First-principles data

Task: estimate the r2SCAN result for rhombohedral V2Mo3(01-15) surface [R-3m].
Answer: E_surf 2.98 J/m²

Q: What does r2SCAN give for orthorhombic Er4Pt3Ga(111) surface [Pmm2]?
A: The E_surf is 1.18 J/m².

Q: What does r2SCAN give for tetragonal Ba2WO5(100) surface [P4mm] (remark: perhaps lowered by a distortion)?
A: The E_surf is 0.55 J/m².

Q: What does r2SCAN give for the (111) surface of Hg2GaSCl2 [C2/m]?
A: The E_surf is 0.05 J/m².

Task: estimate the r2SCAN+rVV10 result for orthorhombic Sb2TeS5(010) surface [Cmcm] (remark: perhaps lowered by a distortion).
Answer: E_surf 0.14 J/m²

Task: estimate the r2SCAN result for the (001) surface of BiZr2O2 [I4/mmm].
Answer: E_surf 0.89 J/m²

Task: estimate the r2SCAN result for tetragonal Mg4FeRh5(110) surface [P4/mmm].
Answer: E_surf 1.81 J/m²

Task: estimate the r2SCAN result for the (010) facet of orthorhombic bismuth indate (BiInO3) [Pnma].
Answer: E_surf 0.88 J/m²

Task: estimate the r2SCAN result for trigonal Hg2In4Pb3(0001) surface [P-3m1].
Answer: E_surf 0.37 J/m²

Q: What does r2SCAN give for tetragonal Sb12SiO20(112) surface [I-4] (remark: perhaps lowered by a distortion)?
A: The E_surf is 0.31 J/m².

Task: estimate the r2SCAN+rVV10 result for orthorhombic NaLi3CuAgSb2(011) surface [Pmm2] (remark: may be polar).
Answer: E_surf 0.59 J/m²

Q: What does r2SCAN give for the (010) surface of CuSi2P3 [Cmc21]?
A: The E_surf is 0.80 J/m².

Task: estimate the r2SCAN result for the (10-1) facet of monoclinic scandium metaphosphate (ScP3O9) [Cc].
Answer: E_surf 1.02 J/m²

Q: What does r2SCAN+rVV10 give for the (120) surface of ZnBeTe2 [Pna21]?
A: The E_surf is 0.45 J/m².

Task: estimate the r2SCAN result for trigonal Rb3Au3Zn4(10-12) surface [P-3m1].
Answer: E_surf 0.47 J/m²

Task: estimate the r2SCAN+rVV10 result for the (11-20) surface of SnSiF6 [R-3m].
Answer: E_surf 0.35 J/m²

Task: estimate the r2SCAN+rVV10 result for the (20-21) facet of trigonal trifluoramine (NF3) [P-3] (remark: perhaps lowered by a distortion).
Answer: E_surf 0.06 J/m²

Q: What does r2SCAN+D4 give for the (100) surface of BiAsO3 [P-1]?
A: The E_surf is 0.38 J/m².

Task: estimate the r2SCAN+rVV10 result for zinc-blende mercury(II) selenide(211) surface.
Answer: E_surf 0.31 J/m²

Q: What does r2SCAN give for the (001) surface of RuSb2Te [P21/c]?
A: The E_surf is 0.82 J/m².

Task: estimate the r2SCAN+rVV10 result for orthorhombic GaSCl(010) surface [Pnnm].
Answer: E_surf 0.10 J/m²

Q: What does r2SCAN give for tetragonal BiThNSe2(001) surface [P4/nmm]?
A: The E_surf is 0.14 J/m².

Q: What does r2SCAN+rVV10 give for rhombohedral CsRbCd2Br6(21-31) surface [R32] (remark: perhaps lowered by a distortion)?
A: The E_surf is 0.32 J/m².

Q: What does r2SCAN give for the (310) surface of Ca4Ti5N9 [C2/m]?
A: The E_surf is 0.99 J/m².